Computed values

Nb2Te (P4/nmm), sheet, 1 layer by PET-OMat-S (machine-learned potential) (remark: doubtful: it includes the strain energy of another functional's geometry) -> energy of formation -0.3 eV per atom
ScAgF$_4$ (110) surface (P2$_1$/c, monoclinic), 9.7 Å slab by AM05 (remark: doubtful: it includes the strain energy of another functional's geometry) -> surface energy 0.4 J/m²
CsVP$_2$S$_7$ (C2, monoclinic) by r²SCAN -> net moment 0.2 μB per atom
SrCa$_3$Sn$_4$O$_{12}$ (Pm, monoclinic), neutral V$_\text{O}$ (site 3 of 8), supercell size: 40 atoms by HSE (remark: doubtful: the result may have an error that comes from the set-up or the analysis) -> mean outward shift of the defect site's first shell of neighbours -0.014 Å
Ta4Nb4CN3 (P3m1), W substituting for Ta (site 2 of 4), 1 in 16 by GGA-PBEsol -> density of states within about 0.4 eV of the Fermi level 0.391 states/eV per atom
PtAu2 (P-3m1), neutral C interstitial, 27-atom cell, Pt-rich by rMS-RPBEl (remark: doubtful: it includes the strain energy of another functional's geometry) -> defect formation energy 2.8 eV
MgYPd$_4$Sn$_2$ (10$\bar{1}$0) surface (R$\bar{3}$m, rhombohedral), 6.7 Å slab by optPBE-vdW (remark: doubtful: it includes the strain energy of another functional's geometry) -> surface energy 1.2 J/m²
GaAlPSb (P$\bar{4}$m2, tetragonal) by HSEsol -> theoretical widest gap near the Fermi level 0.984 eV, theoretical gap between filled and empty levels 0.984 eV
TiMnCoGe (F$\bar{4}$3m, cubic) by HSE03 -> theoretical band gap 1.0 eV
Sc$_2$BiSe (10$\bar{1}$0) surface (R$\bar{3}$m, rhombohedral), 5.7 Å slab by r2SCAN+D3(BJ) -> work function 3.6 eV
Ba$_3$BiO (R$\bar{3}$m, rhombohedral) by SCAN+rVV10 -> density of states within about 0.4 eV of the Fermi level 0.542 states/eV per atom
FePd2S2 (Ibam) by GGA-PBEsol -> density 8.038 g/cm³, mean distance to the nearest neighbour 2.233 Å, lattice constant a 5.633 Å, lattice constant b 9.918 Å, lattice constant c 4.923 Å, mean distance from S to its 7 nearest neighbours 2.465 Å
Ba$_2$Pd$_3$In (R$\bar{3}$m, rhombohedral), neutral In$_\text{Ba}$, 24 atoms per supercell, pure elements as reference by HSE (remark: doubtful: it includes the strain energy of another functional's geometry) -> defect formation energy -0.2 eV
Ti$_3$MoCo$_2$ (P4/mmm, tetragonal) by MACE-MPA-0 (machine-learned potential) -> bulk modulus 165 GPa
ZnSn4 (C2/c), neutral Ar interstitial, 30-atom cell, Sn-rich by GGA-PBEsol (remark: doubtful: the cells may differ in a second way, such as a distortion that only some of them made, so their differences needn't come from the stated change) -> defect formation energy 2.0 eV
HfW$_4$O$_{12}$ (I4/mmm, tetragonal), Nb$_\text{W}$, 1 of 16 replaced by HSE -> substitution energy -2.7 eV
Zr$_2$Pt$_2$Ga (100) surface (C2/c, monoclinic), 4.4 Å slab by r2SCAN+SOC -> work function 3.6 eV
Ti$_3$Au$_4$ (I4/mmm, tetragonal), neutral V$_\text{Au}$ (14-fold site), supercell size: 35 atoms by r²SCAN -> density of states within about 0.4 eV of the Fermi level 0.572 states/eV per atom, spin polarisation near the Fermi level 11.24 %, net spin moment of the cell 3.106 μB, largest spin moment on one atom 0.636 μB
MgCdS2 (R3m), (11-20) surface, 8.1 Å film by r²SCAN -> electron affinity 3.6 eV
La$_2$Ni$_2$Au (110) surface (Cmmm, orthorhombic), 11.3 Å slab by MGGAC -> work function 2.6 eV
Ti$_3$CoPd$_2$ (101) surface (P4/mmm, tetragonal), 10.8 Å slab by GGA-PBEsol -> work function 3.9 eV
Ta2W3MoN6 (P3m1), neutral Ta-on-Mo antisite, 48-atom cell, from the pure elements by HSE (remark: doubtful: it includes the strain energy of another functional's geometry) -> defect formation energy -1.8 eV
SrFeN$_2$ (001) surface (P2$_1$/c, monoclinic), 12.3 Å slab by r²SCAN -> theoretical band gap 0.0 eV
Fe$_5$Pt$_5$Pd$_2$ (100) surface (C2/m, monoclinic), 6.0 Å slab by EAM (force field) -> surface energy 2.4 J/m²